crystal, space group, case, method, remark, electron effective mass [m_0]
ordered InSe0.5S0.5, P-6m2, -, DFT-r2SCAN, -, 0.14
PbCdO2, P4mm, -, rev-vdW-DF2, doubtful, 0.70
SnC, R3m, -0.75% isotropic strain within the (0001) plane, DFT-PBE, -, 0.08
GeSb2STe3, -, "sheet, +3% uniaxial strain in its plane, at right angles to a shortest lattice vector", DFT-PBEsol, doubtful: the gap is so narrow that the bands may be inverted, 0.16
InCu7O4, C2/m, "uniaxial ε_[001] = +1%, ε_⊥ = 0", DFT-PBE, -, 0.22
SnGe4SiN8, Pm, -1.6% uniaxial strain along [100], PBE+D3(BJ), -, 0.27
ScAlTe3, P3m1, -, DFT (LDA), doubtful: the gap is so narrow that the bands may be inverted, 0.48
Pb7Bi4Se13, C2/m, -1% uniaxial strain parallel to [100], DFT-PBEsol, -, 0.14
InGaAlAs3, P3m1, -, DFT-PBE, doubtful: the gap is so narrow that the bands may be inverted, 0.03
LaY5Al2O12, Cm, applied [001]–[010] shear of +1.12%, DFT-PBEsol, -, 0.50
MgPbCl2Br2, Cm, -, DFT (LDA), doubtful, 0.95
BaSrHf2O6, R3m, on the lattice of BaSrTi2O6, rSCAN, -, 0.44